W self-diffusion in bulk W by PBEsol (remark: the same calculation in r2SCAN missed its lab check) -> energy required to form a W vacancy 3.39 eV, formation energy of the W self-interstitial atom (SIA) 10.66 eV